| Compound | Symmetry | System | Method | Remark | Result |
|---|---|---|---|---|---|
| amorphous InGaZnO₄ with a low mass density of 4.75 g cm⁻³ | - | In atom (bonded to 6 O; 3.63 Å from the defect) at an O vacancy holding one H (charge -1; as H on metal; the missing O was bonded to 2 Ga and 1 Zn; nearest metals Zn at 1.7 Å, Ga at 1.7 Å, Ga at 2.9 Å, Ga at 3.5 Å and In at 3.8 Å) | LAK on r2SCAN geometries | such values missed their lab check, which had only other elements; a learned potential made the glass; metals trap two of the electrons, and in HSE06 such forms are almost never as stable as charge +1; the sign means little, as η is near 1 | ¹¹⁵In quadrupolar coupling constant C_Q -223 MHz |
| aqueous Si(GeH₃)(OH)₂-GeH₃ + HF reaction (Si–Ge cleavage, SiGe cluster model) | - | 3 further explicit waters, etchant at 1 mol/L, associative path | DLPNO-CCSD(T)/CBS//B3LYP-D4 plus ωB97M-V/SMD solvation | this method missed its lab check | relative Gibbs energy of the pre-reactive complex (25 °C, separated reactants as zero) 25.0 kJ mol⁻¹; ΔG_TS1 vs. isolated reactants (Si–F bond making plus 2 H transfers, T = 25 °C) 69.4 kJ mol⁻¹; G_rel of the 1st intermediate (adduct, T = 25 °C, referenced to separated reactants) 57.1 kJ mol⁻¹; free energy of intermediate 2, with the bond cleaved and a new group on the centre, relative to the isolated reactants at 25 °C 43.6 kJ mol⁻¹; ΔG(separated reactants → product complex) at 25 °C -95.8 kJ mol⁻¹ |
| adsorbate-free Ru(0001) surface | - | ordered monolayer of the phosphonic acid C6H7O3P (R-PO(OH)2 → RPO3H* + ½ H2, R = phenyl), 4.54 molecules per nm², 2 per cell | rev-vdW-DF2 | this kind of calculation missed its lab check; such changes were mostly too negative | change in work function after coating (Δφ) -2.79 eV |
| bare Co(0001) | - | isopropoxodimethylaluminium adsorbed, 0.84 nm² cell, gas at 10 Pa | transition-state theory on optB88-vdW//r2SCAN+rVV10 | not checked against measurements | log10 of the equilibrium fractional coverage of the molecular (non-dissociated) precursor state at 250 °C, ignoring its reactions 0.0 |
| wurtzite GaN | P6₃mc | Ga-site Cu, charge +1, spin 3/2, about C3v symmetry, nucleus: Ga with 4 N at 1.93 to 1.97 Å, 3.2 Å from the atom with the most spin, mean of 9 alike | HSE06 hybrid DFT | - | C_Q(⁶⁹Ga) 10.4 MHz; electric field gradient asymmetry parameter 0.35; ∫(ρ↑ − ρ↓) dV over the atom's Voronoi cell 0.000 electrons; local s-channel spin population (PAW-sphere projection) -0.004 electrons; local p-channel spin population (PAW-sphere projection) -0.001 electrons; atomic d spin population ρ_d (PAW sphere) 0.007 electrons |
| Rh(CH₂CHCH)(CO)₂* fragmentation step giving Rh(CO)₂* + CH₂CHCH* on an Rh(211) slab | - | - | harmonic transition-state theory on RPBE//rev-vdW-DF2 | - | log10 of the forward rate constant in s⁻¹ at 200 °C 9.5; log10 of the forward rate constant in s⁻¹ at 300 °C 10.1; log10 of the forward rate constant in s⁻¹ at 400 °C 10.5; log10 of the reverse rate constant in s⁻¹ at 300 °C, per site at unit coverages 10.2 |
| transition state in the aqueous oxidation of the Ge-H bond of GeH(GeH3)(OH)-H (a cluster model of germanium) by peracetic acid | - | 3 further explicit waters, etchant at 1 mol/L, one-step oxidation; at this point: Ge-O forms, H-O forms, Ge-H breaks, O-O breaks and 2 H transfers | ωB97M-V/SMD//B3LYP-D4 | probably too high, as this functional overestimates saddles with a long O-O bond | Ge(central)–H(leaving) Wiberg index 0.66; q_IAO(central Ge) 0.74 e; IAO atomic charge on the departing H atom -0.02 e; Wiberg bond index (WBI) for the incipient Ge–O bond 0.10 |
| amorphous oxide of In and Ga in the atomic ratio 1:5 | - | O atom (bonded to 1 In and 2 Ga; 2.96 Å from the defect) at an O vacancy holding two H (charge +2; as one H on metal and a hydroxyl; the missing O was bonded to 1 In and 3 Ga; nearest metals Ga at 1.9 Å, Ga at 2.2 Å, Ga at 2.3 Å, In at 2.5 Å and Ga at 3.6 Å) | r2SCAN meta-GGA | not checked against measurements; a learned potential made the glass; without the cell's charged background, about 0.2 eV higher per unit of positive charge; with the core hole its sign may differ | initial-state O 1s binding energy relative to the average for oxygen in the defect-free film 0.96 eV; initial-state O 1s core-level shift (CLS) from the same atom's binding energy in the pristine structure 0.33 eV |
| freestanding ZnO thin film with (112̄0) orientation and 10 cation layers derived from the wurtzite structure (P63mc) | - | with 1 H2O taken up on each face per 29 Å² cell | r2SCAN+rVV10 | not checked against measurements; sensitive to the arrangement of H; the k-mesh can miss a band edge | depth of the bulk conduction band minimum below the mean vacuum level of the two faces 5.16 eV |
| otherwise H-covered Si(001)-2×1 | - | band of the rock of SiH3 bonded to Si (2 modes per cell) at the reacting site after the step Si2H6(g) → Si2H5* + H* (at the two atoms of one dimer (bare Si and bare Si)), 2.4 nm² cell | r2SCAN+rVV10 | the product may have lower forms | lowest harmonic normal-mode frequency within the band 507 cm⁻¹; harmonic wave number of the uppermost mode in the band 515 cm⁻¹ |
| amorphous SiO₂ with 4.1 OH/nm² | - | reaction O-H* + MoO2Cl2 → O-MoO2Cl* + HCl at a full inhibitor layer of butanoic acid (bound by nPrCOOH + OH* → C4H7O2* + H2O; 3.4 per nm²), 1.45 nm² cell | ωB97M-V//r2SCAN+rVV10 | not checked against measurements; one patch of a glass that a learned potential made; the slab has a lower form | ΔE_rxn (separated reactants → adsorbed products) 0.59 eV |
| detachment of CH₃ from surface-bound Mo(CH₃), with both CH₃ and Mo staying adsorbed, on Mo(110) | - | - | harmonic transition-state theory on rev-vdW-DF2 | this method missed its lab check on barriers | log10 of the forward rate constant in s⁻¹ at 200 °C 11.8; log10 of the forward rate constant in s⁻¹ at 300 °C 11.9; log10 of the forward rate constant in s⁻¹ at 400 °C 12.0; log10 of the reverse rate constant in s⁻¹ at 300 °C, per site at unit coverages 8.2 |